Calculated properties

compound	symmetry	theory	result
SrMgH4	Cmc21, orthorhombic	r2SCAN+rVV10	pressure coefficient of the mean refractive index 10.33 10⁻³ per GPa; stress-optical constant C_max 8.06 per TPa; max. AOFM for longitudinal acoustic waves 6.55 10⁻¹⁵ s³/kg; highest value of the Brillouin figure n⁷p²/(ρv) 326 10⁻⁹ m² s/kg
SrLaIrN2	I4mm, tetragonal	r2SCAN meta-GGA	mass per unit volume 8.09 g/cc; energy above the convex hull of competing phases 104 meV atom⁻¹; cohesive energy 5.42 eV per atom; density of states at the Fermi level 0.15 per eV per atom
Zr3Ir3BeP2	P-62m, hexagonal	r2SCAN meta-GGA	average volume per atom 15.1 Å^3/atom
RbNa2CuO2	Pnnm, orthorhombic	r2SCAN meta-GGA	formation energy per atom -1.22 eV per atom
K3Ag2Cl5	Imm2, orthorhombic	r2SCAN+rVV10	mass per unit volume 3.24 g/cc; cohesive energy 3.18 eV per atom
2H-CuInO2	P63/mmc	r2SCAN meta-GGA	formation energy per atom -1.33 eV per atom
WAlB	Cmcm	r2SCAN, quasi-harmonic to first order	r²SCAN orientation-averaged coefficient of linear thermal expansion at 300 K 6.5 ppm/K; average linear thermal expansion coefficient from 300 to 1000 K calculated with r2SCAN 7.7 ppm/K; average Grüneisen parameter at 300 K (r2SCAN) 1.68; isochoric temperature derivative of pressure at 300 K from r2SCAN 4.66 MPa/K
LiBaPt	P-6m2	r2SCAN meta-GGA	formation energy per atom -0.57 eV per atom